Crystal & Space group & Method & Result \\
\hline
C8H11Cl2CuN2 & P-1 & r2SCAN+rVV10 & elastic constant C$_{11}$ 24.8 GPa; elastic constant C$_{12}$ 15.1 GPa; elastic constant C$_{13}$ 12.5 GPa; elastic constant C$_{22}$ 35.0 GPa; elastic constant C$_{23}$ 15.1 GPa; elastic constant C$_{33}$ 28.9 GPa \\
HfTa$_{2}$Al$_{4}$ & I4/mmm & r2SCAN & elastic constant C$_{11}$ 254 GPa; elastic constant C$_{12}$ 108 GPa; elastic constant C$_{13}$ 79.0 GPa; elastic constant C$_{33}$ 288 GPa; elastic constant C$_{44}$ 93.3 GPa; elastic constant C$_{66}$ 139 GPa \\
Mg3Pt2Si4 & C2/m & r2SCAN & elastic constant C$_{44}$ 28.6 GPa; elastic constant C$_{55}$ 58.4 GPa; elastic constant C$_{66}$ 45.5 GPa; elastic constant C$_{15}$ -30.2 GPa; elastic constant C$_{25}$ -28.0 GPa; elastic constant C$_{35}$ -36.5 GPa \\
Sr$_{6}$GaN$_{2}$ & C2/m & r2SCAN+rVV10 & elastic constant C$_{11}$ 52.2 GPa; elastic constant C$_{12}$ 19.6 GPa; elastic constant C$_{13}$ 22.7 GPa; elastic constant C$_{22}$ 59.1 GPa; elastic constant C$_{23}$ 15.4 GPa; elastic constant C$_{33}$ 49.6 GPa \\
Zr$_{2}$TiPd$_{4}$As$_{4}$ & Pm & r2SCAN & elastic constant C$_{44}$ 59.7 GPa; elastic constant C$_{55}$ 52.4 GPa; elastic constant C$_{66}$ 69.4 GPa; elastic constant C$_{15}$ 5.7 GPa; elastic constant C$_{25}$ -2.7 GPa; elastic constant C$_{35}$ 6.6 GPa \\
rubidium sodium scandium antimonide (Rb2NaScSb2) & Ibam & r2SCAN+rVV10 & elastic constant C$_{44}$ 6.7 GPa; elastic constant C$_{55}$ 16.4 GPa; elastic constant C$_{66}$ 7.0 GPa \\
K2In2B2P4O16(OH)2 & P-1 & r2SCAN & elastic constant C$_{45}$ -3.9 GPa; elastic constant C$_{46}$ -7.3 GPa; elastic constant C$_{56}$ -6.4 GPa \\
Zr8ZnC4 & I4/m & r2SCAN & elastic constant C$_{16}$ 28.7 GPa \\
InZrTaO$_{6}$ & P$\bar{3}$1c & r2SCAN & elastic constant C$_{11}$ 349 GPa; elastic constant C$_{12}$ 163 GPa; elastic constant C$_{13}$ 113 GPa; elastic constant C$_{33}$ 197 GPa; elastic constant C$_{44}$ 77.2 GPa; elastic constant C$_{15}$ -3.5 GPa \\
MnFeAs4 & P2/m & r2SCAN & elastic constant C$_{46}$ 7.5 GPa \\
Ba2AgZn3 & Cm & r2SCAN & elastic constant C$_{44}$ 9.9 GPa; elastic constant C$_{55}$ 12.1 GPa; elastic constant C$_{66}$ 8.6 GPa; elastic constant C$_{15}$ -3.6 GPa; elastic constant C$_{25}$ 2.6 GPa; elastic constant C$_{35}$ -3.4 GPa \\
C$_{24}$H$_{28}$Co$_{2}$ & P$\bar{1}$ & r2SCAN+rVV10 & elastic constant C$_{44}$ 4.5 GPa; elastic constant C$_{55}$ 11.0 GPa; elastic constant C$_{66}$ 5.6 GPa; elastic constant C$_{14}$ 0.9 GPa; elastic constant C$_{15}$ -2.6 GPa; elastic constant C$_{16}$ -0.8 GPa \\
Mg2VO2(BO3) & Pbam & r2SCAN+U & elastic constant C$_{44}$ 50.5 GPa; elastic constant C$_{55}$ 71.1 GPa; elastic constant C$_{66}$ 132 GPa \\
Tb (terbium metal) & P6$_{3}$/mmc & r2SCAN & elastic constant C$_{11}$ 75.1 GPa; elastic constant C$_{12}$ 27.1 GPa; elastic constant C$_{13}$ 15.8 GPa; elastic constant C$_{33}$ 81.4 GPa; elastic constant C$_{44}$ 23.2 GPa \\
K$_{3}$Na$_{2}$LiTeO$_{6}$ & Cc & r2SCAN & elastic constant C$_{11}$ 110 GPa; elastic constant C$_{12}$ 26.3 GPa; elastic constant C$_{13}$ 47.9 GPa; elastic constant C$_{22}$ 122 GPa; elastic constant C$_{23}$ 30.3 GPa; elastic constant C$_{33}$ 105 GPa \\
ScMg$_{2}$Ag & Cmcm & r2SCAN & elastic constant C$_{11}$ 64.0 GPa; elastic constant C$_{12}$ 46.6 GPa; elastic constant C$_{13}$ 57.7 GPa; elastic constant C$_{22}$ 91.8 GPa; elastic constant C$_{23}$ 46.2 GPa; elastic constant C$_{33}$ 79.1 GPa \\